Simulation summary

Calculations on an oxygen vacancy (VO) in rutile SnO₂ (space group P4₂/mnm) (charge 0, atom: Sn with 5 O at 2.06 to 2.07 Å, 2.0 Å from the defect) with r2SCAN ΔSCF (remark: such values missed their lab check, which had only other elements; less sure, as charge may have moved towards the hole) yield a binding-energy shift of the Sn 3d photoemission peak from its position in the defect-free material of -0.27 eV and a final-state relaxation contribution to the Sn 3d BE shift from the perfect-lattice value of -0.60 eV.